DFT results

Formula & Case & Method & Remark & Energy of the doublet relative to the sextet [kJ/mol] & Energy of the quartet relative to the sextet [kJ/mol] \\
\hline
gaseous Fe(acac)3 & acac: acetylacetonato & ωB97M-V//PBE0-D3(BJ) & a ground state's spin is unsure & 34.7 & 64.5 \\